When the reaction [CH3O3S]* + MoCl5 → Cl* + [CH3O3S]MoCl4* at a full inhibitor layer of methanesulfonic acid (bound by MeSO3H → CH3SO3* + ½ H2; 5.9 per nm²) on bare Mo(110) slab (1.54 nm² cell, gas at 10 Pa) is calculated with transition-state theory on rev-vdW-DF2//r2SCAN+rVV10 (remark: not checked against measurements; each molecule is taken to wait as the bound ion; from a constrained structure, not a true saddle; includes a rearrangement of the surface; the top may be a constrained point on the way into the layer; with estimated vibrations), the log10 of the reverse rate constant in s⁻¹ (400 °C) is 12.2.